With r2SCAN+U, we obtain for olivine AsLiNiO4 an electrons per atom (filled shells, O 2p) of 5.1 and a band centre from the valence band top (filled shells, O 2p) of -2.73 eV.

With DFT (r2SCAN), we obtain for monoclinic Cu4La3O10Sr [No. 6] a log moment slope with log volume of 1.10 and a hydrostatic bulk modulus of 131 GPa.